Compound  Case  Functional  Remark  Energy relative to the ferromagnetically initialized configuration [meV per V atom]
cubic SrVO3  spin-restricted  GGA-PBEsol  doubtful: it includes the strain energy of another functional's geometry  0.76